Simulation summary

When a pair made of a nitrogen antisite on the oxygen site and a nitrogen antisite on the oxygen site in disilicon dinitride oxide in Cmc21, no. 36 (charge +2, atom: Si with 4 N at 1.68 to 1.95 Å, 1.9 Å from the defect) is calculated with HSE06 ΔSCF on r2SCAN geometries (remark: such values missed their lab check; the frozen core may make Si's shifts 10 to 20% too large), the core-level Si 2p binding-energy shift (relative to the perfect crystal) is 1.65 eV.
We ran PBEsol ΔSCF on HSE06 geometries on a Si atom (bonded to 2 O at 1.64 to 1.67 Å, 1 N at 1.73 Å and 1 Si at 2.42 Å; 1.5 Å from the defect's centre; 1.5 Å into the amorphous Si4O5N2 from the interface) at an N vacancy (charge 0; spin moment 1 μB; 0.4 Å into the amorphous Si4O5N2 from the interface) in a stack of Si4O5N2 on (001)-oriented Si (remark: atoms' shifts narrowly missed their lab check; one small model of the interface; the mean of any spin-split line; the frozen core made Si's shifts 12% too large in test molecules) and found that its core-level Si 2p binding-energy shift (relative to the same atom without the defect) is -0.46 eV.
We ran r2SCAN ΔSCF on HSE06 geometries on a Si atom (bonded to 1 P at 2.29 Å and 3 Si at 2.34 to 2.41 Å; bonded to the added P; 1.9 Å into the Si from the interface) at a Si dangling bond (backed by three Si, a model of the Pb1 centre) with P in place of the Si (charge 0; 0.6 Å into the Si from the interface) in a stack of SiO2 on (001)-oriented Si (remark: atoms' shifts narrowly missed their lab check; one small model of the interface; the frozen core made Si's shifts 12% too large in test molecules) and found that its core-level Si 2p binding-energy shift (relative to the same atom without the defect) is 0.37 eV.
When a Si atom (bonded to 4 O at 1.53 to 1.69 Å; 1.5 Å from the defect's centre; 4.0 Å into the amorphous SiO2 from the interface) at an O dangling bond (backed by one Si) (charge -1; 5.5 Å into the amorphous SiO2 from the interface) in a stack of SiO2 on strained Si0.5Ge0.5(001) lattice-matched in plane to Si is calculated with r2SCAN ΔSCF on HSE06 geometries (remark: atoms' shifts narrowly missed their lab check; one small model of the interface; the alloy is an ordered stand-in; the frozen core made Si's shifts 12% too large in test molecules), the core-level Si 2p binding-energy shift (relative to the same atom without the defect) is -2.69 eV.
When a Si atom (bonded to 4 O at 1.58 to 1.78 Å; 2.6 Å from the defect's centre; 4.9 Å into the amorphous SiO2 from the interface) at an O vacancy (charge +2; 3.0 Å into the amorphous SiO2 from the interface) in a stack of orthorhombic Hf0.5Zr0.5O2(100) on amorphous SiO2 is calculated with PBEsol ΔSCF on HSE06 geometries (remark: atoms' shifts narrowly missed their lab check; one small model of the interface; the alloy is an ordered stand-in; the frozen core made Si's shifts 12% too large in test molecules), the core-level Si 2p binding-energy shift (relative to the mean line inside the amorphous SiO2 without the defect) is 1.88 eV, the initial-state part of the Si 2p shift (relative to the mean line inside the amorphous SiO2 without the defect) is 2.09 eV and the final-state (screening) part of the Si 2p shift (relative to the mean line inside the amorphous SiO2 without the defect) is -0.21 eV.
We ran r2SCAN ΔSCF on HSE06 geometries on a Si atom (bonded to 4 O at 1.61 to 1.64 Å; bonded to the added O; 2.6 Å into the amorphous SiO2 from the Si/SiO2 interface at the channel's upper face) at interstitial O (charge 0; 1.4 Å into the amorphous SiO2 from the Si/SiO2 interface at the channel's upper face) in a stack of HfO2/SiO2 on a (001)-oriented silicon substrate (remark: atoms' shifts narrowly missed their lab check; one small model of the interface; atoms move off their sites; the frozen core made Si's shifts 12% too large in test molecules) and found that its core-level Si 2p binding-energy shift (relative to the same atom without the defect) is -0.08 eV.
When a pair made of interstitial nitrogen and a substitutional sulfur impurity at the carbon site in 4H-carborundum (4H polytype, charge +1, on the C site with 4 Si at 1.88 to 1.90 Å, atom: Si with 3 C at 1.87 to 2.10 Å, 1 N at 1.90 Å and 1 S at 2.19 Å, 1.9 Å from the defect) is calculated with PBEsol ΔSCF on r2SCAN geometries (remark: such values missed their lab check; the frozen core may make Si's shifts 10 to 20% too large), the core-level Si 2p binding-energy shift (relative to the same site in the perfect crystal) is 0.79 eV and the core-level Si 2p binding-energy shift (relative to the mean over Si's sites in the perfect crystal) is 0.77 eV.
We ran r2SCAN ΔSCF on HSE06 geometries on a Si atom (bonded to 2 O at 1.60 to 1.90 Å, 1 C at 1.90 Å and 1 Si at 2.44 Å; 1.6 Å from the defect's centre; 0.6 Å into the amorphous SiO2 from the interface) at an O vacancy with added H (charge +1; 0.7 Å into the amorphous SiO2 from the interface) in a stack of SiO2 layer on the 4H-SiC(11-20) surface (remark: atoms' shifts narrowly missed their lab check; one small model of the interface; the passivant doesn't stay bonded at the defect; the frozen core made Si's shifts 12% too large in test molecules; includes this model's interface dipole) and found that its core-level Si 2p binding-energy shift (relative to the mean line inside the 4H-SiC without the defect) is 2.09 eV.